First-principles data

1. La3GaSe6 (space group Cmc21): Boltzmann equation in r2SCAN relative coherence contribution to the lattice thermal conductivity at 300 K (BTE, r2SCAN) 8.49 %, lattice thermal conductivity anisotropy κ_max/κ_min at 300 K (r2SCAN) 1.32, smallest principal value of the lattice thermal conductivity tensor at 300 K calculated with the r²SCAN functional 1.64 W/m·K, mode-averaged phonon linewidth normalized by frequency at 300 K with the r2SCAN meta-GGA 1.4 %, lattice thermal conductivity (κ_xx + κ_yy + κ_zz)/3 at 300 K (r2SCAN, BTE) 1.92 W/m·K
2. tetragonal ordered Hf0.75Zr0.25O2 (space group I-42m): DFT-HSE06 theoretical minimum vertical gap between the valence and conduction bands 6.19 eV
3. TiICl2 (space group P-1): r2SCAN+U+rVV10 shear elastic modulus 9 GPa, modulus of elasticity in tension 22 GPa
4. Heusler Pd2MnAl (space group Fm-3m), (221) surface: DFT-r2SCAN E_surf 1.60 J/m2
5. hexagonal Ca-Mg-Cu compound CaMg2Cu9 (space group P63/mmc): DFT-r2SCAN width of the photon-energy interval showing hyperbolic behaviour 0.00 eV, C* 7, perceptual lightness L* 87, CIELAB a* 3, b* value 7, plasma energy (minimum over polarisation directions) 4.51 eV
6. tetragonal Ti-W compound TiW7 (space group P4/mmm): DFT-r2SCAN net magnetization 0.00 μB per atom
7. orthorhombic yttrium gallium arsenide (Y2GaAs) (space group Cmcm), (101) face: DFT-r2SCAN E_surf 0.96 J/m2
8. SmRuC2 (space group Cmcm): DFT-r2SCAN shear elastic modulus 97 GPa, modulus of elasticity in tension 246 GPa
9. tetragonal Nb-W compound Nb4W5 (space group I4/mmm): DFT-r2SCAN formation energy -0.04 eV per atom
10. Ho2Mn2O7 pyrochlore: HSE06, on the structure from r2SCAN+U ε_∞ (HSE06) 6.15
11. hexagonal ordered Sc1.5Al0.5N (space group P63/mmc), (20-21) face: DFT-r2SCAN E_surf 1.50 J/m2
12. hexagonal zirconium mononitride (space group P63/mmc), element: Zr: DFT-r2SCAN mean screening shift of the Zr 3d5/2 core level 0.38 eV
13. orthorhombic rhodium telluride (Rh3Te2) (space group Cmcm), (110) face: DFT-r2SCAN E_surf 0.67 J/m2
14. orthorhombic barium copper germanide (Ba2Cu3Ge5) (space group Ibam): DFT-r2SCAN shear elastic modulus 38 GPa, modulus of elasticity in tension 97 GPa
15. Y4PtAg3 (space group Im-3m): DFT-r2SCAN intrinsic resistivity at 300 K 21.6 uOhm cm
16. tetragonal beryllium zinc tin arsenide (BeZnSn2As4) (space group I-4), temperature: 300: DFT-r2SCAN c-axis phonon thermal conductivity κ_ph at T = 300 K (Boltzmann transport equation, r²SCAN meta-GGA) 16.57 W/m·K